At the r²SCAN level, polar orthorhombic (Pca21) Hf0.5Zr0.5O2 with Mg on 6.25% of the cation sites and compensating vacancies on 3.12% of the O sites ((111) film at 0% biaxial strain, one quasi-random Hf15Zr15Mg2O62 cell, uniform polarization reversal with the polar and spacer layers swapping roles) (remark: not checked against measurements) shows a polarisation switching barrier of 52.2 meV per formula unit, an energy offset of the reversed-polarization state from the starting state, without dopant migration of 38.2 meV per formula unit and a c-axis spontaneous polarization, half the polarization change on switching of 43.4 μC cm⁻².
At the r2SCAN+rVV10 level, wurtzite ZnO with Na on 16.7% of the cation sites and B on 16.7% of the cation sites (stress-free, one quasi-random Zn32Na8B8O48 cell, uniform polarization reversal through the layered hexagonal structure) (remark: not checked against measurements) shows a polarisation switching barrier of 147.3 meV per formula unit, an energy offset of the reversed-polarization state from the starting state, without dopant migration of 8.9 meV per formula unit and a c-axis spontaneous polarization, half the polarization change on switching of 88.2 μC cm⁻².
According to r2SCAN+rVV10, polar orthorhombic (Pca21) HfO2 with La on 6.25% of the cation sites and compensating vacancies on 1.56% of the O sites ((111) film at -1% biaxial strain, one quasi-random Hf30La2O63 cell, uniform polarization reversal with the polar and spacer layers swapping roles) (remark: not checked against measurements) has a polarisation switching barrier of 70.9 meV per formula unit, an energy offset of the reversed-polarization state from the starting state, without dopant migration of 32.1 meV per formula unit, a c-axis spontaneous polarization, half the polarization change on switching of 50.5 μC cm⁻² and an OOP spontaneous polarization of 29.7 μC cm⁻².
At the HSE06 on r2SCAN+rVV10 geometries level, wurtzite AlN with Mg on 16.7% of the cation sites and Hf on 16.7% of the cation sites ((0001) film at 0% biaxial strain, one quasi-random Al32Mg8Hf8N48 cell, uniform polarization reversal through the layered hexagonal structure) (remark: not checked against measurements) shows a polarisation switching barrier of 257.6 meV per formula unit.
At the DFT-LDA level, polar orthorhombic (Pca21) HfO2 with Sc on 6.25% of the cation sites and compensating vacancies on 1.56% of the O sites ((001) film at +2% biaxial strain, one quasi-random Hf30Sc2O63 cell, uniform polarization reversal with the polar and spacer layers swapping roles) (remark: not checked against measurements) shows a polarisation switching barrier of 24.6 meV per formula unit, an energy offset of the reversed-polarization state from the starting state, without dopant migration of 8.4 meV per formula unit and a c-axis spontaneous polarization, half the polarization change on switching of 47.3 μC cm⁻².
According to DFT-LDA, Sc,H-codoped polar orthorhombic Hf0.5Zr0.5O2 (Pca2₁) with Sc on 3.12% of cation sites and H on 1.56% of anion sites (stress-free, one quasi-random Zr16Hf15ScO63H cell, uniform polarization reversal with the polar and spacer layers swapping roles) (remark: not checked against measurements; the band's highest image may be no saddle; another path to the same state is lower) has a polarisation switching barrier of 150.8 meV per formula unit.
According to GGA-PBEsol, polar orthorhombic (Pca21) ZrO2 with uncompensated vacancies on 1.56% of the O sites ((001) film at -2% biaxial strain, Zr32O63 cell, lowest unconstrained path found for polarization reversal in 32 formula units) (remark: not checked against measurements; the path passes a structure below both polar states; a path that begins at a vacancy wasn't tried) has a polarisation switching barrier of 26.1 meV per formula unit.
According to DFT-LDA, Hf0.5Zr0.5O2 in the polar orthorhombic phase (space group Pca2_1, No. 29) with uncompensated V_O on 3.12% of O sites ((001) film at -2% biaxial strain, one quasi-random Hf16Zr16O62 cell, lowest unconstrained path found for polarization reversal in 32 formula units) (remark: not checked against measurements; a path that begins at a vacancy wasn't tried) has a polarisation switching barrier of 32.1 meV per formula unit.
According to GGA-PBEsol, wurtzite GaN alloyed with Zn and Ti at 8.33% and 8.33% of the cation sites, respectively ((0001) film at -2% biaxial strain, one quasi-random Ga40Zn4Ti4N48 cell, lowest unconstrained path found for polarization reversal in 48 formula units) (remark: not checked against measurements) has a polarisation switching barrier of 108.4 meV per formula unit.
At the r2SCAN+rVV10 level, wurtzite GaN with Li on 2.08% of the cation sites and Hf on 4.17% of the cation sites (stress-free, one quasi-random Ga45Hf2LiN48 cell, uniform polarization reversal through the layered hexagonal structure) (remark: not checked against measurements) shows a polarisation switching barrier of 414.1 meV per formula unit, an energy offset of the reversed-polarization state from the starting state, without dopant migration of -1.1 meV per formula unit and a c-axis spontaneous polarization, half the polarization change on switching of 131.7 μC cm⁻².
According to r2SCAN+rVV10, wurtzite AlN alloyed with Mg and Si at 8.33% and 8.33% of the cation sites, respectively ((0001) film at -2% biaxial strain, one quasi-random Al40Mg4Si4N48 cell, uniform polarization reversal through the layered hexagonal structure) (remark: not checked against measurements) has a polarisation switching barrier of 581.4 meV per formula unit, an energy offset of the reversed-polarization state from the starting state, without dopant migration of 2.1 meV per formula unit and a c-axis spontaneous polarization, half the polarization change on switching of 144.9 μC cm⁻².
At the r²SCAN level, wurtzite ZnO with Zr on 4.17% of the cation sites and compensating vacancies on 4.17% of the cation sites (stress-free, one quasi-random Zn44Zr2O48 cell, uniform polarization reversal through the layered hexagonal structure) (remark: not checked against measurements) shows a polarisation switching barrier of 83.6 meV per formula unit, an energy offset of the reversed-polarization state from the starting state, without dopant migration of 14.3 meV per formula unit and a c-axis spontaneous polarization, half the polarization change on switching of 76.7 μC cm⁻².
According to r2SCAN+rVV10, polar orthorhombic (Pca21) Hf0.5Zr0.5O2 with Ca on 6.25% of the cation sites and compensating vacancies on 3.12% of the O sites ((001) film at -2% biaxial strain, one quasi-random Hf15Zr15Ca2O62 cell, uniform polarization reversal with the polar and spacer layers swapping roles) (remark: not checked against measurements) has a polarisation switching barrier of 64.8 meV per formula unit, an energy offset of the reversed-polarization state from the starting state, without dopant migration of 55.8 meV per formula unit and a c-axis spontaneous polarization, half the polarization change on switching of 51.4 μC cm⁻².
According to r2SCAN+rVV10, wurtzite GaN alloyed with Be and Zr at 4.17% and 4.17% of the cation sites, respectively (stress-free, one quasi-random Ga44Be2Zr2N48 cell, lowest unconstrained path found for polarization reversal in 48 formula units) (remark: not checked against measurements) has a polarisation switching barrier of 113.4 meV per formula unit.
At the GGA-PBEsol level, polar orthorhombic (Pca21) HfO2 with Y on 12.5% of the cation sites and compensating vacancies on 3.12% of the O sites ((111) film at 0% biaxial strain, one quasi-random Hf28Y4O62 cell, uniform polarization reversal with oxygen crossing the cation planes, through Pbcm) (remark: not checked against measurements) shows a polarisation switching barrier of 179.1 meV per formula unit, an energy offset of the reversed-polarization state from the starting state, without dopant migration of 19.9 meV per formula unit and a c-axis spontaneous polarization, half the polarization change on switching of 70.0 μC cm⁻².
According to GGA-PBEsol, Pca2₁ ZrO2:N (3.12% anion-site substitution, 1.56% of O sites vacant for charge compensation) ((001) film at -2% biaxial strain, Zr32O61N2 cell, uniform polarization reversal with oxygen crossing the cation planes, through Pbcm) (remark: not checked against measurements) has a polarisation switching barrier of 128.4 meV per formula unit, an energy offset of the reversed-polarization state from the starting state, without dopant migration of 17.5 meV per formula unit and a c-axis spontaneous polarization, half the polarization change on switching of 65.3 μC cm⁻².
According to GGA-PBEsol, wurtzite AlN alloyed with Zn and Ti at 8.33% and 8.33% of the cation sites, respectively ((0001) film at -2% biaxial strain, one quasi-random Al40Zn4Ti4N48 cell, lowest unconstrained path found for polarization reversal in 48 formula units) (remark: not checked against measurements) has a polarisation switching barrier of 88.5 meV per formula unit.
At the DFT-LDA level, polar orthorhombic (Pca21) Hf0.5Zr0.5O2 with Be on 3.12% of the cation sites and compensating vacancies on 1.56% of the O sites ((111) film at -2% biaxial strain, one quasi-random Zr16Hf15BeO63 cell, uniform polarization reversal with oxygen crossing the cation planes, through Pbcm) (remark: not checked against measurements) shows a polarisation switching barrier of 122.7 meV per formula unit, an energy offset of the reversed-polarization state from the starting state, without dopant migration of 5.3 meV per formula unit and a c-axis spontaneous polarization, half the polarization change on switching of 63.0 μC cm⁻².
At the r²SCAN level, the polar o-phase of ZrO2 (Pca2₁) ((011) film at -3% biaxial strain, uniform polarization reversal with the polar and spacer layers swapping roles) (remark: not checked against measurements) shows a polarisation switching barrier of 27.7 meV per formula unit and a c-axis spontaneous polarization, half the polarization change on switching of 57.8 μC cm⁻².
At the DFT-LDA level, polar orthorhombic (Pca21) HfO2 with Gd on 6.25% of the cation sites and compensating vacancies on 1.56% of the O sites ((111) film at +1% biaxial strain, one quasi-random Hf30Gd2O63 cell, uniform polarization reversal with oxygen crossing the cation planes, through Pbcm) (remark: not checked against measurements) shows a polarisation switching barrier of 164.7 meV per formula unit, an energy offset of the reversed-polarization state from the starting state, without dopant migration of 0.3 meV per formula unit and a c-axis spontaneous polarization, half the polarization change on switching of 67.9 μC cm⁻².
At the r2SCAN+rVV10 level, polar orthorhombic (Pca21) HfO2 with Sr on 6.25% of the cation sites and W on 6.25% of the cation sites (stress-free, one quasi-random Hf28Sr2W2O64 cell, uniform polarization reversal with oxygen crossing the cation planes, through Pbcm) (remark: not checked against measurements) shows a polarisation switching barrier of 142.5 meV per formula unit, an energy offset of the reversed-polarization state from the starting state, without dopant migration of 1.4 meV per formula unit and a c-axis spontaneous polarization, half the polarization change on switching of 68.5 μC cm⁻².
According to GGA-PBEsol, wurtzite Zn0.67Mg0.33O with Sc on 8.33% of the cation sites and compensating vacancies on 4.17% of the cation sites (stress-free, one quasi-random Zn26Mg16Sc4O48 cell, uniform polarization reversal through the layered hexagonal structure) (remark: not checked against measurements) has a polarisation switching barrier of 19.1 meV per formula unit and an energy offset of the reversed-polarization state from the starting state, without dopant migration of 12.5 meV per formula unit.
At the r²SCAN level, polar orthorhombic (Pca21) HfO2 with Se on 1.56% of the anion sites (stress-free, Hf32O63Se cell, uniform polarization reversal with oxygen crossing the cation planes, through Pbcm) (remark: not checked against measurements) shows a polarisation switching barrier of 154.0 meV per formula unit, an energy offset of the reversed-polarization state from the starting state, without dopant migration of 0.1 meV per formula unit and a c-axis spontaneous polarization, half the polarization change on switching of 66.4 μC cm⁻².
According to r2SCAN+rVV10, wurtzite GaN alloyed with Li and Ti at 2.08% and 4.17% of the cation sites, respectively (stress-free, one quasi-random Ga45Ti2LiN48 cell, lowest unconstrained path found for polarization reversal in 48 formula units) (remark: not checked against measurements) has a polarisation switching barrier of 111.8 meV per formula unit.